CuTiPS5 in P-1 by r2SCAN + spin-orbit coupling => spin-orbit-induced spin splitting in the valence band 0.00 meV, VB spin-splitting coefficient α 0.00 eV Å, spin splitting of the conduction band 0.00 meV, spin-splitting coefficient α for conduction electrons 0.00 eV Å
KLuMo2O8 in Pbcn by r2SCAN + spin-orbit coupling => spin-orbit-induced spin splitting in the valence band 0.00 meV, VB spin-splitting coefficient α 0.00 eV Å, spin splitting of the conduction band 0.00 meV, spin-splitting coefficient α for conduction electrons 0.00 eV Å
NaMg2NpO6 in R3 by r2SCAN + spin-orbit coupling => spin-orbit-induced spin splitting in the valence band 83 meV, spin splitting of the conduction band 23 meV
Na2PbCeSe4 in P2/m by r2SCAN + spin-orbit coupling => spin-orbit-induced spin splitting in the valence band 0.00 meV, VB spin-splitting coefficient α 0.00 eV Å, spin splitting of the conduction band 0.00 meV, spin-splitting coefficient α for conduction electrons 0.00 eV Å
Ba14Sn3As12 in R3 by r2SCAN + spin-orbit coupling => spin-orbit-induced spin splitting in the valence band 7 meV, VB spin-splitting coefficient α 0.16 eV Å, spin splitting of the conduction band 12 meV, spin-splitting coefficient α for conduction electrons 0.10 eV Å
PbIBr in Pnma by r2SCAN + spin-orbit coupling => spin-orbit-induced spin splitting in the valence band 0.00 meV, VB spin-splitting coefficient α 0.00 eV Å, spin splitting of the conduction band 0.00 meV, spin-splitting coefficient α for conduction electrons 0.00 eV Å
Cs2Rb3InBr6 in C2/m by r2SCAN + spin-orbit coupling => spin-orbit-induced spin splitting in the valence band 0.00 meV, VB spin-splitting coefficient α 0.00 eV Å, spin splitting of the conduction band 0.00 meV, spin-splitting coefficient α for conduction electrons 0.00 eV Å
In2MoO6 in P4_2/mnm by r2SCAN + spin-orbit coupling => spin-orbit-induced spin splitting in the valence band 0.00 meV, VB spin-splitting coefficient α 0.00 eV Å, spin splitting of the conduction band 0.00 meV, spin-splitting coefficient α for conduction electrons 0.00 eV Å
CsLaO2 in P6_3/mmc by r2SCAN + spin-orbit coupling => spin-orbit-induced spin splitting in the valence band 0.00 meV, VB spin-splitting coefficient α 0.00 eV Å, spin splitting of the conduction band 0.00 meV, spin-splitting coefficient α for conduction electrons 0.00 eV Å
RbLuBeF6 in P2_1/m by r2SCAN + spin-orbit coupling => spin-orbit-induced spin splitting in the valence band 0.00 meV, VB spin-splitting coefficient α 0.00 eV Å, spin splitting of the conduction band 0.00 meV, spin-splitting coefficient α for conduction electrons 0.00 eV Å
C8H6O4S2W in P-1 by r2SCAN + spin-orbit coupling => spin-orbit-induced spin splitting in the valence band 0.00 meV, VB spin-splitting coefficient α 0.00 eV Å, spin splitting of the conduction band 0.00 meV, spin-splitting coefficient α for conduction electrons 0.00 eV Å
BiZn2VO6 in P-1 by r2SCAN + spin-orbit coupling => spin-orbit-induced spin splitting in the valence band 0.00 meV, VB spin-splitting coefficient α 0.00 eV Å, spin splitting of the conduction band 0.00 meV, spin-splitting coefficient α for conduction electrons 0.00 eV Å
Cs5NaCl6 in C2/m by r2SCAN + spin-orbit coupling => spin-orbit-induced spin splitting in the valence band 0.00 meV, VB spin-splitting coefficient α 0.00 eV Å, spin splitting of the conduction band 0.00 meV, spin-splitting coefficient α for conduction electrons 0.00 eV Å
C18H20N2S2 in P-1 by r2SCAN + spin-orbit coupling => spin-orbit-induced spin splitting in the valence band 0.00 meV, VB spin-splitting coefficient α 0.00 eV Å, spin splitting of the conduction band 0.00 meV, spin-splitting coefficient α for conduction electrons 0.00 eV Å
MgWO4 in C2/c by r2SCAN + spin-orbit coupling => spin-orbit-induced spin splitting in the valence band 0.00 meV, VB spin-splitting coefficient α 0.00 eV Å, spin splitting of the conduction band 0.00 meV, spin-splitting coefficient α for conduction electrons 0.00 eV Å
K8HBr3Cl4 in R-3m by r2SCAN + spin-orbit coupling => spin-orbit-induced spin splitting in the valence band 0.00 meV, VB spin-splitting coefficient α 0.00 eV Å, spin splitting of the conduction band 0.00 meV, spin-splitting coefficient α for conduction electrons 0.00 eV Å
BaCuSi2As3 in Pnma by r2SCAN + spin-orbit coupling => spin-orbit-induced spin splitting in the valence band 0.00 meV, VB spin-splitting coefficient α 0.00 eV Å, spin splitting of the conduction band 0.00 meV, spin-splitting coefficient α for conduction electrons 0.00 eV Å
C8H5NO2 in P-1 by r2SCAN + spin-orbit coupling => spin-orbit-induced spin splitting in the valence band 0.00 meV, VB spin-splitting coefficient α 0.00 eV Å, spin splitting of the conduction band 0.00 meV, spin-splitting coefficient α for conduction electrons 0.00 eV Å
Sr2TeSe in P4/mmm by r2SCAN + spin-orbit coupling => spin-orbit-induced spin splitting in the valence band 0.00 meV, VB spin-splitting coefficient α 0.00 eV Å, spin splitting of the conduction band 0.00 meV, spin-splitting coefficient α for conduction electrons 0.00 eV Å
Fr6BaCl8 in Fm-3m by r2SCAN + spin-orbit coupling => spin-orbit-induced spin splitting in the valence band 0.00 meV, VB spin-splitting coefficient α 0.00 eV Å, spin splitting of the conduction band 0.00 meV, spin-splitting coefficient α for conduction electrons 0.00 eV Å
Tl4CeTe4 in C2/m by r2SCAN + spin-orbit coupling => spin-orbit-induced spin splitting in the valence band 0.00 meV, VB spin-splitting coefficient α 0.00 eV Å, spin splitting of the conduction band 0.00 meV, spin-splitting coefficient α for conduction electrons 0.00 eV Å
Cs2NaCoH6 in P-3m1 by r2SCAN + spin-orbit coupling => spin-orbit-induced spin splitting in the valence band 0.00 meV, VB spin-splitting coefficient α 0.00 eV Å, spin splitting of the conduction band 0.00 meV, spin-splitting coefficient α for conduction electrons 0.00 eV Å
In2SiS3 in P-1 by r2SCAN + spin-orbit coupling => spin-orbit-induced spin splitting in the valence band 0.00 meV, VB spin-splitting coefficient α 0.00 eV Å, spin splitting of the conduction band 0.00 meV, spin-splitting coefficient α for conduction electrons 0.00 eV Å
BaScBS4 in P21/m by r2SCAN + spin-orbit coupling => spin-orbit-induced spin splitting in the valence band 0.00 meV, VB spin-splitting coefficient α 0.00 eV Å, spin splitting of the conduction band 0.00 meV, spin-splitting coefficient α for conduction electrons 0.00 eV Å
C7H5O2I in P2_1 by r2SCAN + spin-orbit coupling => spin-orbit-induced spin splitting in the valence band 10 meV, VB spin-splitting coefficient α 0.05 eV Å, spin splitting of the conduction band 0.00 meV
TlInGeCl6 in P312 by r2SCAN + spin-orbit coupling => spin-orbit-induced spin splitting in the valence band 0.00 meV, spin splitting of the conduction band 170 meV
Na4SrSi3O9 in R32 by r2SCAN + spin-orbit coupling => spin-orbit-induced spin splitting in the valence band 2 meV, spin splitting of the conduction band 0.00 meV
Rb2S2 in Immm by r2SCAN + spin-orbit coupling => spin-orbit-induced spin splitting in the valence band 0.00 meV, VB spin-splitting coefficient α 0.00 eV Å, spin splitting of the conduction band 0.00 meV, spin-splitting coefficient α for conduction electrons 0.00 eV Å
Rb2K2HgBi2 in R-3m by r2SCAN + spin-orbit coupling => spin-orbit-induced spin splitting in the valence band 0.00 meV, VB spin-splitting coefficient α 0.00 eV Å, spin splitting of the conduction band 0.00 meV, spin-splitting coefficient α for conduction electrons 0.00 eV Å
Na2CeMgTe4 in P2/m by r2SCAN + spin-orbit coupling => spin-orbit-induced spin splitting in the valence band 0.00 meV, VB spin-splitting coefficient α 0.00 eV Å, spin splitting of the conduction band 0.00 meV, spin-splitting coefficient α for conduction electrons 0.00 eV Å
GeAsP in P2_1 by r2SCAN + spin-orbit coupling => spin-orbit-induced spin splitting in the valence band 17 meV, spin splitting of the conduction band 29 meV
Zr2ON2 in P1 by r2SCAN + spin-orbit coupling => spin-orbit-induced spin splitting in the valence band 7 meV, VB spin-splitting coefficient α 0.07 eV Å, spin splitting of the conduction band 0.00 meV